{"formula": "amorphous InGaZnO4", "case": "Zn atom (bonded to 4 O; 3.82 Å from the defect) at an O vacancy (charge 0; the missing O was bonded to 1 In and 2 Zn; nearest metals Zn at 1.9 Å, In at 1.9 Å, Zn at 2.3 Å, Ga at 2.8 Å and Ga at 3.0 Å)", "xc": "LAK on r2SCAN geometries", "remark": "such values missed their lab check; a learned potential made the glass", "zinc-67 quadrupolar coupling C_Q [MHz]": 22.0}